Simulation summary

compound	symmetry	method	calculated electronic band gap [eV]
Al1 Cl3 O9 S3	P-3, No. 147	HSE06	6.3